{"formula": "Fe1 Li1 S2", "sg": "I222, #23", "xc": "HSE06 hybrid DFT", "computed least direct gap [eV]": 2.65}
{"formula": "In1 Na1 S4 Zn2", "sg": "R-3m, #166", "xc": "HSE06 hybrid DFT", "computed least direct gap [eV]": 3.25}
{"formula": "Ba6 O8 Zr1", "sg": "Fm-3m, #225", "xc": "HSE06 hybrid DFT", "computed least direct gap [eV]": 4.00, "density [g/cm³]": 5.58, "energy above competing phases [meV/atom]": 44}
{"formula": "Au1 Li1 Se1", "sg": "Cmcm, #63", "xc": "HSE06 hybrid DFT", "computed least direct gap [eV]": 2.75}
{"formula": "Au1 Br1 I3 Li1", "sg": "Pc, #7", "xc": "HSE06 hybrid DFT", "computed least direct gap [eV]": 1.39}
{"formula": "defect chalcopyrite ZnAl₂Te₄", "expt.": "density 4.95 g/cm³ (defect chalcopyrite, structure assignment uncertain)", "xc": "HSEsol", "computed least direct gap [eV]": 2.52, "density [g/cm³]": 4.99}
{"formula": "N5 P1 U2", "sg": "Cmc2₁, #36", "xc": "r2SCAN meta-GGA", "computed least direct gap [eV]": 0.23}
{"formula": "Lu1 O8 Ta1 V1 Y1", "sg": "C2, #5", "xc": "HSE06 hybrid DFT", "computed least direct gap [eV]": 4.25}
{"formula": "Li3Cr4O8", "sg": "R-3m", "xc": "r²SCAN+U", "computed least direct gap [eV]": 0.53}
{"formula": "Li1 Nb1 O3", "sg": "Fmm2, #42", "expt.": "Li1 Nb1 O3 (R3c): smallest direct gap 3.9 eV (single crystal, 298 K, direct transition)", "xc": "HSE06 hybrid DFT", "computed least direct gap [eV]": 4.32}
{"formula": "RbLuInF7", "sg": "Cc", "xc": "r2SCAN meta-GGA", "computed least direct gap [eV]": 5.57}
{"formula": "CaTm2O4", "sg": "Fd-3m", "xc": "r²SCAN+rVV10", "remark": "4f levels left out", "computed least direct gap [eV]": 4.83}
{"formula": "Na2ZrSnS4", "sg": "Cmmm", "xc": "HSE06 hybrid DFT", "computed least direct gap [eV]": 1.23}
{"formula": "Be1 Mg1 Te2", "sg": "Pna2₁, #33", "xc": "HSE06 hybrid DFT", "computed least direct gap [eV]": 3.25}
{"formula": "Bi1 F6 Na1", "sg": "Fm-3m, #225", "xc": "HSE06 hybrid DFT", "computed least direct gap [eV]": 5.27}
{"formula": "K3LiPd2O6", "sg": "C2/m", "case": "no spin", "xc": "DFT (PBE)", "computed least direct gap [eV]": 1.36}
{"formula": "Al1 H5 O6 Si1", "sg": "P1, #1", "xc": "r²SCAN+rVV10", "computed least direct gap [eV]": 6.26}
{"formula": "F3 Sb1", "sg": "Ama2, #40", "xc": "r²SCAN+D3", "computed least direct gap [eV]": 5.55}
{"formula": "Ba1 Mg1 O2", "sg": "I-42d, #122", "xc": "HSEsol", "computed least direct gap [eV]": 5.03, "density [g/cm³]": 5.10, "energy above competing phases [meV/atom]": 147}
{"formula": "Cs2 Sn4 Sr1", "sg": "C2/m, #12", "xc": "HSE06 hybrid DFT", "computed least direct gap [eV]": 1.29}
{"formula": "Ag2RuAsO6", "sg": "P1", "xc": "r2SCAN meta-GGA", "computed least direct gap [eV]": 0.59}
{"formula": "PtAs2", "sg": "Pa-3", "xc": "DFT (PBE)", "computed least direct gap [eV]": 0.79}
{"formula": "NaBiSeS", "sg": "Cc", "xc": "HSE06+D3", "computed least direct gap [eV]": 1.27, "density [g/cm³]": 5.98}
{"formula": "Ba3 Bi2 O6", "sg": "R-3, #148", "xc": "DFT (PBE)", "computed least direct gap [eV]": 2.92}